Calculated properties

With HISS, we obtain for an O vacancy–H complex near the amorphous Al<sub>2</sub>O<sub>3</sub>/bixbyite In<sub>2</sub>O<sub>3</sub>(001) interface (in bixbyite In<sub>2</sub>O<sub>3</sub>, 0.0 Å from interface 1) (remark: one site in one model; the passivant doesn't stay bonded at the defect; a nearby site is lower; a lower state of another sort isn't counted; the same calculation in HSE06 missed its lab check) a transition level above valence band of bixbyite In2O3 (+3/+1) of 2.53 eV.